First-principles data

tungsten silicide (WSi2) (I4/mmm), iridium diffusing by the vacancy mechanism, starting from Ir on Si's site and a vacancy of Si, whose lowest pair has Ir moved to W's site / RPBE on r2SCAN geometries (remark: not checked against measurements; may not be converged with the cell's size; the host rearranges differently round the pair and the lone vacancy) / solute–vacancy binding energy (positive = attractive): 0.66 eV
monolayer of SnS-type PbGeS2 whose upper sublayer holds Ge and S and whose lower sublayer holds Pb and S, uniform polarization reversal at fixed lattice / LDA (remark: not checked against measurements) / polarisation switching barrier: 69.80 meV per 4-atom cell
Ru2Al3 (I4/mmm), rhodium substitutional on aluminum, the lowest of the inequivalent sites, rich limits set by the pure elements or spontaneous vacancies, ignoring other compounds / r2SCAN (remark: not checked against measurements) / solution energy of Rh under Ru-rich conditions, relative to bulk Rh: 0.65 eV / solution energy of Rh under Al-rich conditions, relative to bulk Rh: 1.93 eV
the gas-phase oxidative addition Ir(Me-amd)(CO) + H2 → IrH2(Me-amd)(CO), Me-amd: N,N'-dimethylacetamidinate / ωB97X-D3(BJ) / length of the broken H–H bond at the product geometry: 1.63 Å / H–H Mayer bond order in the product (cleaved bond): 0.08 / length of the newly formed Ir–H bond in the product: 1.56 Å / Hirshfeld partial charge on Ir in the reaction product: 0.11 e
a-InGaZnO (In:Ga:Zn = 2:3:1), Ga atom (bonded to 5 O; 3.43 Å from the defect) at an O vacancy holding two H (charge +2; as one H on metal and a hydroxyl; the missing O was bonded to 1 In, 2 Ga and 1 Zn; nearest metals Ga at 1.8 Å, Ga at 2.3 Å, In at 2.4 Å, Zn at 2.8 Å and Ga at 3.4 Å) / r2SCAN (remark: not checked against measurements; a learned potential made the glass; without the cell's charged background, about 0.2 eV higher per unit of positive charge; with the core hole its sign may differ) / initial-state Ga 1s core-level shift (CLS) from the mean Ga binding energy in the defect-free film: 0.19 eV / initial-state chemical shift of the Ga 1s XPS binding energy from the same atom's defect-free value: -0.01 eV
perovskite modification of AgTaO3, stress-free, space group R-3c, pseudocubic axes a ≤ b ≤ c / r2SCAN+rVV10 (remark: this method missed its lab check; the soft mode is very sensitive to the pseudopotentials) / fraction of the a-axis ionic permittivity due to the soft mode: 0.26 / soft-mode dielectric strength normalised to the sum over all polar phonons (E ∥ b): 0.26 / soft-mode dielectric strength normalised to the sum over all polar phonons (E ∥ c): 0.26
clean Ti(0001), ordered monolayer of the carboxylic acid C5H10O2 (R-COOH → RCOO* + ½ H2, R = butyl) / rev-vdW-DF2 (remark: not checked against measurements; r2SCAN+rVV10's magnetism here may be an artefact; a small difference, which magnifies errors; at one density or more, a carboxylate has bent over, and binds through its carbon too; at one density or more, without spin, though the layer may be magnetic) / differential reaction energy per molecule from 3.85 to 4.49 molecules/nm² (negative = favorable): -4.9 eV / differential reaction energy per molecule from 4.49 to 5.39 molecules/nm² (negative = favorable): -2.9 eV
C (Fd-3m), O on C's site next to a vacancy of C, net spin 3 μB at charge -1 and 2 μB at charge -2 / DD-r2SCAN (remark: the spin is unsure; a lower electronic state was found; from an extrapolated curve; such barriers missed their lab check, and real ones can be far lower) / classical barrier for electron capture at charge state -1 (configuration-coordinate diagram): 0.05 eV
aluminum–titanium co-doped tetragonal Hf0.5Zr0.5O2 (P42/nmc), on 6.25% and 3.12% of cation sites respectively, with 1.56% of O sites vacant as compensation, stress-free, one quasi-random Zr15Hf14Al2TiO63 cell / r2SCAN+rVV10 (remark: not checked against measurements; the tetragonal cell is distorted, and is tetragonal only on average) / pseudocubic lattice parameter, shortest axis: 5.052 Å / intermediate-length cell edge in the pseudocubic setting: 5.059 Å / longest pseudocubic axis: 5.194 Å
the aqueous cleavage of the Si-N bond of Si(OH)F2-NHSiH3 (a cluster model of silicon nitride) by two HF, 3 further explicit waters, etchant at 1 mol/L, its parts already together, associative path / ωB97M-V/C-PCM//B3LYP-D4 (remark: this method missed its lab check) / relative Gibbs energy of the pre-reactive complex (25 °C, separated reactants as zero): 33.6 kJ/mol / G(TS1) − G(separated reactants) for Si–F bond formation with H transfer at 25 °C: 49.9 kJ/mol / free energy of intermediate 1 (adduct) at 25 °C with respect to the separated reactants: 23.0 kJ/mol / ΔG‡(TS2, H transfer) measured from the separated reactants at 25 °C: 23.8 kJ/mol / Gibbs energy ΔG of the 2nd intermediate (addition complex) relative to the infinitely separated reactants at 25 °C: -9.7 kJ/mol / Gibbs energy ΔG of the post-reactive complex relative to the reactants at infinite separation (25 °C): -66.1 kJ/mol
the gas-phase protolysis AlH(CH3)Cl + H2 → AlH2Cl + CH4 / transition-state theory with Eckart tunneling on PW6B95-D3(BJ)//ωB97X-D3(BJ) (remark: the same calculation in ωB97M-V missed its lab check on rates) / common logarithm of the high-pressure limiting rate coefficient in cm³ molecule⁻¹ s⁻¹ at 100 °C: -28.8 / common logarithm of the high-pressure limiting rate coefficient in cm³ molecule⁻¹ s⁻¹ at 200 °C: -25.5 / common logarithm of the high-pressure limiting rate coefficient in cm³ molecule⁻¹ s⁻¹ at 300 °C: -23.2 / common logarithm of the high-pressure limiting rate coefficient in cm³ molecule⁻¹ s⁻¹ at 400 °C: -21.6
Ag-decorated Mo(110)–bcc Ta(110) coincidence interface, one solute atom per 0.63 nm², matched at 9:8 surface cells, rotated by 19.5°, Ta strained by 1.1% and 1.1% / PBEsol (remark: the same calculation in r2SCAN missed its lab check; an idealized interface, with no sites tried inside the Ta; an atom of the conductor has entered the other material) / Rice-Wang change in cleavage work per impurity atom (negative when embrittling), impurity left on the Mo side of the cleaved interface: -2.34 eV
monoclinic zirconium(IV) oxide, niobium substitutional on zirconium neighboring a germanium substitutional on zirconium, charge -2, spin 1/2, about C1 symmetry, nucleus: Zr with 7 O at 2.05 to 2.28 Å, 3.42 Å from the atom with the most spin / PBEsol on HSE06 geometries / net spin within the atom's Voronoi cell: 0.015 electrons
surface reaction Al(CH3)2* + ZrCl4* → Al(CH3)2Cl* + ZrCl3* on an Al-terminated (110) slab of D0_23 ZrAl3 / r2SCAN+rVV10//rev-vdW-DF2 (remark: this method puts whole depositions too far uphill) / reaction energy relative to isolated adsorbed species, without coadsorbate interactions: 0.51 eV
Cl-terminated Si(100)-(2×1) (one Cl per dimer atom), surface Cl atom (bonded to Ta of the adsorbate; 2.2 Å above the adsorbate-free surface's top heavy atom) beside reacted TaF5 (turned into ClF5Ta (with Cl from the slab, on Si)), coverage 0.85 per nm² / PBEsol ΔSCF on r2SCAN+rVV10 geometries (remark: its lab check passed, but had no case like this; other products may be lower) / Cl 2p3/2 binding energy (referenced to the vacuum level of the adsorbate-free surface, calibrated to one measured line): 204.47 eV
Ge(100)-(2×1) surface with one OH and one H per dimer (all OH on the same side of the dimer row), etch step (*Ge)2(*GeH)Ge(OH) + HF(g) + HF(g) → (*Ge)2GeF(OH) + *GeH2 + HF(g) (HF breaking the Ge-Ge dimer bond, with a second HF as the proton's relay), at the Ge that starts bonded to O at 1.80, Ge at 2.44, Ge at 2.45 and Ge at 2.51 Å, whose 2.51 Å bond breaks, 1.28 nm² cell / r2SCAN+rVV10 (remark: its k-points omit Γ, so the gap may be too wide) / calculated initial thin-slab band gap including surface states: 1.40 eV / calculated thin-slab band gap including surface states after the reaction step and removal of any gaseous product: 1.47 eV
4H-carborundum, technetium substitutional on silicon, 4H polytype, charge +1, spin 1, on the quasi-cubic site of Si, about C3v symmetry, nucleus: Tc with 4 C at 1.97 to 1.99 Å, part of the defect and with the most spin / HSE06 (remark: transition-metal guests' couplings missed their lab check; the orbital term is left out, and may be large) / ⁹⁹Tc hyperfine A-tensor eigenvalue with the smallest absolute value: -204 MHz / intermediate-magnitude principal value of the ⁹⁹Tc hyperfine tensor: -232 MHz / ⁹⁹Tc HFC tensor principal component (largest in magnitude): -232 MHz / core spin-polarization term in the contact hyperfine coupling of technetium-99: -70.7 MHz
a-InGaZnO (In:Ga:Zn = 5:1:3), O atom (neighbours In at 2.06 Å (which has 4 O), In at 2.21 Å (6 O), In at 2.24 Å (5 O), In at 2.25 Å (6 O); 2.52 Å from the defect) at an O vacancy (charge +2; the missing O was bonded to 3 In and 1 Zn; nearest metals Zn at 2.2 Å, In at 2.4 Å, In at 2.5 Å, In at 2.6 Å and In at 3.0 Å) / r2SCAN with half a core hole (remark: such values missed their lab check; a learned potential made the glass) / defect-induced shift of the same atom's O K-edge onset: -0.14 eV / defect-induced shift of the same atom's O K-edge absorption centroid: 0.12 eV
a Si dangling bond (backed by three C) with added Cl near the interface of nitrided SiO2 on the polar faces of 4H-SiC, 0.7 Å into the 4H-SiC from interface 1, the Si face, (0001), of 4H-SiC against nitrided SiO2 / r2SCAN (remark: one site in one model; shallow levels aren't counted; a lower structure may be missing) / q (stable for all E_F in the 4H-SiC gap): 0.00 e
ZnF2(110) facet, ligand transfer F* + AlCl(CH3)2 → CH3* + AlFCl(CH3), which hands CH3 to a top Zn atom (originally bonded to 5 F; already with 1 CH3 in place of as many F), 1.65 nm² cell / r2SCAN+rVV10 (remark: other bonds change too; the ligand ends on another atom) / C–Zn interatomic distance in the final state for the intended bonding pair: 3.24 Å
a-InGaZnO (In:Ga:Zn = 3:2:1), Ga atom (neighbours O at 1.80, 1.85, 1.87 and 1.93 Å; nearest metal In at 3.11 Å; 2.45 Å from the defect) at interstitial H (charge +1; as a hydroxyl; nearest metals Ga at 2.4 Å, Zn at 2.7 Å, In at 2.7 Å, Ga at 2.8 Å and In at 3.2 Å) / LAK on r2SCAN geometries (remark: such values missed their lab check; a learned potential made the glass) / ⁷¹Ga QCC (C_Q): -21.6 MHz / EFG tensor asymmetry: 0.77
Zn_4 on clean TiN(100), unreacted with the surface / RPBE (remark: the same calculation in r2SCAN+rVV10 missed its lab check; the program warned about an electronic state) / energy of the heaped or upright form relative to the flat-lying form: -0.27 eV
the gas-phase reaction CoCp(CO)2 + SiF(OSiH3)3 → CoF(CO)2 + Si(OSiH3)3(cyclo[CHCHCHCHCH]), second reactant: a molecular model of a fluoride; surface modeled: silica / ωB97M-V//ωB97X-D3(BJ) (remark: not checked against measurements; another of the model's groups binds in the highest saddle, which may lie too low) / enthalpy of the activated complex at 298 K relative to the separated-reactant asymptote (triplet route, elementary step 2 of 2): 126.4 kJ/mol
a vacancy of O at the head-to-tail 90° domain wall on (011) in polar orthorhombic (Pca21) Hf0.5Zr0.5O2, a twin that exchanges b and c, by the operation (a,c,b), cations ordered in planes that alternate along a, charge 0, defect at (0.25, 0.75, 0.75) of the non-polar parent's cell, 3-fold O site, one defect per 75 Å² of wall, wall moving with oxygen staying in its cation tetrahedron / r2SCAN+rVV10 (remark: not checked against measurements; the wall slides freely from some places) / overall energy barrier for the domain wall to pass the defect, easier direction: 0.324 eV / overall DW propagation barrier across the defect site (harder direction): 0.324 eV